Simulation summary

HSE06 run on rutile SnO₂, Ga incorporated on the Sn sublattice, charge +1, spin 1, about C2v symmetry, nucleus: Sn with 6 O at 2.06 to 2.07 Å, 4.68 Å from the atom with the most spin, mean of 2 alike (remark: the isotropic part lacks core polarization) finished: principal ¹¹⁹Sn hyperfine coupling constant of smallest magnitude = 6.21 MHz, intermediate-magnitude principal component of the tin-119 hyperfine interaction = 6.31 MHz, A(¹¹⁹Sn) principal value (largest in magnitude) = 6.70 MHz